Q: What does HSE06 on r2SCAN geometries give for a Zn atom (bonded to 3 O and 1 H; to 4 O without the defect; 1.94 Å from the defect) at an O vacancy holding one H (charge -1; as H on metal; the missing O was bonded to 4 Zn; nearest metals Zn at 1.7 Å, Zn at 1.7 Å, Zn at 1.9 Å, Zn at 2.3 Å and Zn at 3.2 Å) in amorphous In-Zn-O with In:Zn = 1:2 (remark: such values missed their lab check; a learned potential made the glass; it may ionize in a larger cell; metals trap two of the electrons, and in HSE06 such forms are almost never as stable as charge +1)?
A: The zinc-67 quadrupolar coupling C_Q is -20.0 MHz.

Task: estimate the LAK on r2SCAN geometries result for a Zn atom (bonded to 4 O; to 5 O without the defect; 2.42 Å from the defect) at an O vacancy (charge +2; the missing O was bonded to 2 Ga and 2 Zn; nearest metals Ga at 2.0 Å, Zn at 2.4 Å, Ga at 2.8 Å, Zn at 2.9 Å and Zn at 3.3 Å) in amorphous In-Ga-Zn-O (In:Ga:Zn = 1:4:1) (remark: such values missed their lab check; a learned potential made the glass).
Answer: zinc-67 quadrupolar coupling C_Q -17.5 MHz

Q: What does DFT-r2SCAN give for a Zn atom (bonded to 4 O; 3.15 Å from the defect) at an O vacancy (charge +2; the missing O was bonded to 2 Ga and 1 Zn; nearest metals Zn at 1.6 Å, Ga at 2.2 Å, Ga at 2.6 Å, Zn at 3.2 Å and Ga at 3.3 Å) in amorphous Ga-Zn-O with Ga:Zn = 1:1 (remark: such values missed their lab check; a learned potential made the glass; includes a lasting rearrangement of the glass)?
A: The zinc-67 quadrupolar coupling C_Q is 41.4 MHz and the asymmetry parameter of the nuclear quadrupole interaction is 0.28.

Task: estimate the LAK on r2SCAN geometries result for a Zn atom (bonded to 4 O; 3.38 Å from the defect) (the higher in coupling of 2 such) at interstitial H (charge -1; as H on metal; nearest metals Zn at 1.7 Å, Zn at 1.8 Å, Zn at 2.4 Å, Zn at 3.0 Å and Zn at 3.3 Å) in amorphous In-Zn-O with In:Zn = 1:3 (remark: such values missed their lab check; a learned potential made the glass; it may ionize in a larger cell; usually not the lowest form at this charge).
Answer: zinc-67 quadrupolar coupling C_Q 38.1 MHz

Q: What does DFT-r2SCAN give for a Zn atom (bonded to 4 O at 1.90 to 1.99 Å) in amorphous In-Ga-Zn-O (In:Ga:Zn = 5:1:6) (quenched structure 6, no defects) (remark: such values missed their lab check; a learned potential made the glass)?
A: The zinc-67 quadrupolar coupling C_Q is 22.0 MHz and the asymmetry parameter of the nuclear quadrupole interaction is 0.26.

Q: What does HSE06 on r2SCAN geometries give for a Zn atom (bonded to 4 O; 3.94 Å from the defect) at an O vacancy holding one H (charge -1; as H on metal; the missing O was bonded to 2 Ga and 1 Zn; nearest metals Zn at 1.8 Å, Ga at 1.9 Å, Ga at 2.1 Å, Zn at 2.7 Å and Ga at 3.4 Å) in amorphous Ga-Zn-O with Ga:Zn = 1:2 (remark: such values missed their lab check; a learned potential made the glass; metals trap two of the electrons, and in HSE06 such forms are almost never as stable as charge +1)?
A: The zinc-67 quadrupolar coupling C_Q is 32.3 MHz.

Q: What does LAK on r2SCAN geometries give for a Zn atom (bonded to 4 O; 3.37 Å from the defect) at interstitial H (charge -1; as H on metal; nearest metals In at 1.8 Å, In at 2.1 Å, Zn at 2.2 Å, Zn at 2.4 Å and Zn at 3.2 Å) in amorphous In-Ga-Zn oxide (In:Ga:Zn = 1:1:4) (remark: such values missed their lab check; a learned potential made the glass; usually not the lowest form at this charge)?
A: The zinc-67 quadrupolar coupling C_Q is -19.8 MHz.

Task: estimate the DFT-r2SCAN result for a Zn atom (bonded to 5 O at 1.97 to 2.26 Å) in amorphous In-Zn oxide (In:Zn = 1:5) (defect-free, quenched sample 5) (remark: such values missed their lab check; a learned potential made the glass).
Answer: zinc-67 quadrupolar coupling C_Q -18.1 MHz and asymmetry parameter of the nuclear quadrupole interaction 0.73

Q: What does LAK on r2SCAN geometries give for a Zn atom (bonded to 4 O; 2.21 Å from the defect) at an O vacancy (charge +2; the missing O was bonded to 1 In and 3 Zn; nearest metals Zn at 2.2 Å, Zn at 2.2 Å, Zn at 2.3 Å, In at 2.4 Å and Zn at 3.0 Å) in amorphous In-Ga-Zn-O (In:Ga:Zn = 1:3:6) (remark: such values missed their lab check; a learned potential made the glass; includes a lasting rearrangement of the glass)?
A: The zinc-67 quadrupolar coupling C_Q is 26.9 MHz.

Q: What does DFT-r2SCAN give for a Zn atom (bonded to 4 O; to 5 O without the defect; 2.31 Å from the defect) at an O vacancy (charge +2; the missing O was bonded to 4 In and 1 Zn; nearest metals Zn at 2.3 Å, In at 2.4 Å, In at 2.4 Å, In at 2.5 Å and In at 2.8 Å) in amorphous In-Zn-O with In:Zn = 2:1 (remark: such values missed their lab check; a learned potential made the glass; includes a lasting rearrangement of the glass)?
A: The zinc-67 quadrupolar coupling C_Q is -10.0 MHz and the asymmetry parameter of the nuclear quadrupole interaction is 0.61.

Task: estimate the HSE06 on r2SCAN geometries result for a Zn atom (bonded to 4 O; 3.29 Å from the defect) at an O vacancy (charge 0; the missing O was bonded to 3 In; nearest metals In at 2.0 Å, In at 2.3 Å, In at 2.6 Å, Zn at 3.2 Å and Zn at 3.3 Å) in amorphous In-Zn-O with In:Zn = 1:1 (remark: such values missed their lab check; a learned potential made the glass; it may ionize in a larger cell; the sign means little, as η is near 1).
Answer: zinc-67 quadrupolar coupling C_Q -27.9 MHz

Q: What does DFT-r2SCAN give for a Zn atom (bonded to 4 O; 2.86 Å from the defect) at an O vacancy holding one H (charge +1; as H on metal; the missing O was bonded to 2 In and 2 Zn; nearest metals Zn at 1.8 Å, In at 2.2 Å, In at 2.2 Å, Zn at 2.9 Å and Zn at 3.5 Å) in amorphous In-Ga-Zn-O (In:Ga:Zn = 5:1:3) (remark: such values missed their lab check; a learned potential made the glass)?
A: The zinc-67 quadrupolar coupling C_Q is 21.0 MHz and the asymmetry parameter of the nuclear quadrupole interaction is 0.36.

Task: estimate the DFT-r2SCAN result for a Zn atom (with a share of the trapped electrons; neighbours O at 1.92 and 2.06 Å; nearest metal Zn at 2.42 Å; 1.62 Å from the defect) at an O vacancy (charge 0; the missing O was bonded to 2 Ga and 2 Zn; nearest metals Zn at 1.6 Å, Zn at 1.6 Å, Ga at 1.9 Å, Ga at 2.5 Å and Ga at 3.5 Å) in amorphous Ga-Zn oxide (Ga:Zn = 2:1) (remark: such values missed their lab check; a learned potential made the glass).
Answer: zinc-67 quadrupolar coupling C_Q 41.8 MHz and asymmetry parameter of the nuclear quadrupole interaction 0.56

Q: What does HSE06 on r2SCAN geometries give for a Zn atom (bonded to 4 O; 1.78 Å from the defect) at an O vacancy with one H 4.0 Å away (charge +1; as H on metal; the missing O was bonded to 1 In and 2 Zn; the metals nearest to the vacant site are Zn at 1.8 Å, In at 2.2 Å, Zn at 2.3 Å, In at 2.8 Å and Ga at 3.1 Å) in a-InGaZnO₄ cooled at a rate of 270 × 10¹² K/s (remark: such values missed their lab check; a learned potential made the glass; includes a lasting rearrangement of the glass)?
A: The zinc-67 quadrupolar coupling C_Q is -20.7 MHz.

Task: estimate the LAK on r2SCAN geometries result for a Zn atom (bonded to 3 O; 3.91 Å from the defect) at an O vacancy holding one H (charge -1; as H on metal; the missing O was bonded to 4 Zn; nearest metals Zn at 1.6 Å, Zn at 1.8 Å, Zn at 1.8 Å, Zn at 2.5 Å and Zn at 3.4 Å) in amorphous Ga-Zn-O with Ga:Zn = 1:5 (remark: such values missed their lab check; a learned potential made the glass; metals trap two of the electrons, and in HSE06 such forms are almost never as stable as charge +1).
Answer: zinc-67 quadrupolar coupling C_Q 50.3 MHz

Task: estimate the DFT-r2SCAN result for a Zn atom (bonded to 4 O and 1 H; to 4 O without the defect; 1.66 Å from the defect) at interstitial H (charge -1; as H on metal; nearest metals Zn at 1.6 Å, Zn at 1.7 Å, Zn at 2.8 Å, Zn at 2.8 Å and Ga at 3.0 Å) in amorphous In-Ga-Zn-O (In:Ga:Zn = 2:1:3) (remark: such values missed their lab check; a learned potential made the glass; usually not the lowest form at this charge).
Answer: zinc-67 quadrupolar coupling C_Q 16.8 MHz and asymmetry parameter of the nuclear quadrupole interaction 0.54

Q: What does DFT-r2SCAN give for a Zn atom (bonded to 5 O; 3.53 Å from the defect) at an O vacancy (charge 0; the missing O was bonded to 2 Ga and 1 Zn; nearest metals Ga at 1.5 Å, Ga at 1.6 Å, Zn at 1.9 Å, Ga at 3.5 Å and Zn at 3.5 Å) in amorphous In-Ga-Zn-O (In:Ga:Zn = 1:3:2) (remark: such values missed their lab check; a learned potential made the glass)?
A: The zinc-67 quadrupolar coupling C_Q is -24.4 MHz and the asymmetry parameter of the nuclear quadrupole interaction is 0.20.

Task: estimate the HSE06 on r2SCAN geometries result for a Zn atom (bonded to 4 O at 1.89 to 2.07 Å) in amorphous In-Zn-O with In:Zn = 5:1 (quenched structure 4, no defects) (remark: such values missed their lab check; a learned potential made the glass).
Answer: zinc-67 quadrupolar coupling C_Q -24.9 MHz

Task: estimate the LAK on r2SCAN geometries result for a Zn atom (bonded to 3 O and 1 H; to 4 O without the defect; 1.88 Å from the defect) at an O vacancy with one H 3.4 Å away (charge -1; as H on metal; the missing O was bonded to 1 Ga and 3 Zn; the metals nearest to the vacant site are Zn at 1.5 Å, Ga at 1.6 Å, Zn at 2.8 Å, Zn at 3.3 Å and Zn at 3.4 Å) in amorphous In-Ga-Zn-O (In:Ga:Zn = 1:1:2) (remark: such values missed their lab check; a learned potential made the glass; metals trap two of the electrons, and in HSE06 such forms are almost never as stable as charge +1).
Answer: zinc-67 quadrupolar coupling C_Q 35.1 MHz

Task: estimate the DFT-r2SCAN result for a Zn atom (bonded to 4 O at 2.00 to 2.07 Å) in amorphous In-Ga-Zn-O (In:Ga:Zn = 3:1:1) (quenched structure 5, no defects) (remark: such values missed their lab check; a learned potential made the glass).
Answer: zinc-67 quadrupolar coupling C_Q 9.2 MHz and asymmetry parameter of the nuclear quadrupole interaction 0.49